{"formula": "the reaction Ru(Me-amd)2(CO)2* + O* → Ru(CH3NC(CH3)NCH2)(Me-amd)(CO)2* + OH* on Ru(0001) precovered with 5.0 O per nm²", "case": "1.59 nm² cell, Me-amd: N,N'-dimethylacetamidinate", "xc": "optB88-vdW//rev-vdW-DF2", "remark": "the same calculation in rev-vdW-DF2 missed its lab check on clean surfaces' barriers", "E_act vs. separately adsorbed reactants [eV]": 1.46}
{"formula": "the reaction CH2CCH* + O* → CHCCH* + OH* on Rh(100)", "xc": "rev-vdW-DF2", "remark": "this method missed its lab check", "E_act vs. separately adsorbed reactants [eV]": 1.05}
{"formula": "the reaction Cu(Me-amd)* + H* → Cu* + HMe-amd* on Al-terminated θ-CuAl2(001) precovered with 16.4 H per nm²", "case": "1.46 nm² cell, HMe-amd: N,N'-dimethylacetamidine, Me-amd: N,N'-dimethylacetamidinate", "xc": "r2SCAN+rVV10//rev-vdW-DF2", "remark": "the same calculation in rev-vdW-DF2 missed its lab check on clean surfaces' barriers; the surface itself rearranges; the layer rearranges into a higher form than its reference, and a lower one may exist; an adsorbed state may be short-lived; it may split as it lands; the barrier may be too high, as the path starts above the reactants' lowest state; the search may have missed a lower arrangement of the layer; may include a further rebuilding of the surface; a lower path, on which other bonds change too, may exist; the barrier may be too low, as DFT didn't follow the whole path; DFT didn't follow the whole path", "E_act vs. separately adsorbed reactants [eV]": 2.35}
{"formula": "surface step WOCl4* + H* → WOCl3* + HCl* on Si-terminated tetragonal WSi2(112) with 7.2 H per nm² already adsorbed", "case": "in-plane cell area 1.24 nm²", "xc": "optB88-vdW//rev-vdW-DF2", "remark": "the same calculation in rev-vdW-DF2 missed its lab check on clean surfaces' barriers; the layer rearranges into a higher form than its reference, and a lower one may exist; the barrier may be too high, as the path starts above the reactants' lowest state; the barrier may be too low, as DFT didn't follow the whole path; DFT didn't follow the whole path; further bonds break past the saddle", "E_act vs. separately adsorbed reactants [eV]": 2.14}
{"formula": "adsorbed SiCH3 + adsorbed H → adsorbed CH4 + adsorbed Si over W(110)", "xc": "rev-vdW-DF2", "remark": "this method missed its lab check; only an estimate, as no saddle converged", "E_act vs. separately adsorbed reactants [eV]": 1.56}
{"formula": "the reaction Ti(CH3)Cl3* + AlH3* → Ti(CH3)Cl2* + AlH3Cl* on Al-terminated Al3Ti(110)", "xc": "optB88-vdW//rev-vdW-DF2", "remark": "the same calculation in rev-vdW-DF2 missed its lab check", "E_act vs. separately adsorbed reactants [eV]": 0.69}
{"formula": "reaction Ni(tmeda)Cl* + AlH(CH3)2Cl* → Ni(tmeda)(CH3)Cl* + AlH(CH3)Cl* on Al-terminated Ni2Al3(10-11)", "case": "tmeda: tetramethylethylenediamine", "xc": "r2SCAN+rVV10//rev-vdW-DF2", "remark": "the same calculation in rev-vdW-DF2 missed its lab check; the barrier may be far too high, as the path may not begin at the reactant's lowest pose", "E_act vs. separately adsorbed reactants [eV]": 2.06}
{"formula": "the reaction Sc(MeCp)* + H* → Sc* + MeCpH* on Sc/Si-terminated ScSi(010) (axes c < a < b)", "case": "MeCpH: 1-methylcyclopentadiene", "xc": "RPBE//rev-vdW-DF2", "remark": "the saddle is only one stage's, and another may be higher; a lower path, on which other bonds change too, may exist; DFT didn't follow the whole path", "E_act vs. separately adsorbed reactants [eV]": 2.62}
{"formula": "surface step NH3* + F* → NH2* + HF* on the (100) face of iridium", "xc": "optB88-vdW//rev-vdW-DF2", "remark": "the same calculation in rev-vdW-DF2 missed its lab check; a lower minimum lies just before the saddle", "E_act vs. separately adsorbed reactants [eV]": 0.84}
{"formula": "*Ta(CH3O)4(NH) + *H → *Ta(CH3O)3(NH) + *CH3OH step over N-terminated ε-phase TaN(10-11)", "xc": "rev-vdW-DF2", "remark": "this method missed its lab check; only an estimate, as no saddle converged", "E_act vs. separately adsorbed reactants [eV]": 1.29}
{"formula": "reaction Al(C2H5)3* + CuI* → Al(C2H5)3I* + Cu* on Al/Cu-terminated η2-CuAl(001) (axes b < c < a)", "xc": "optB88-vdW//rev-vdW-DF2", "remark": "the same calculation in rev-vdW-DF2 missed its lab check; only an estimate, as no saddle converged", "E_act vs. separately adsorbed reactants [eV]": 0.52}
{"formula": "Co(tmeda)Cl2* + SiCl3* → Co(tmeda)Cl* + SiCl4* on CoSi2(110) (Co/Si-terminated)", "case": "tmeda: tetramethylethylenediamine", "xc": "optB88-vdW//rev-vdW-DF2", "remark": "the same calculation in rev-vdW-DF2 missed its lab check; a lower minimum lies just before the saddle; only an estimate, as no saddle converged; further bonds break past the saddle; the top lies below the separated reactants or products", "E_act vs. separately adsorbed reactants [eV]": 0.19}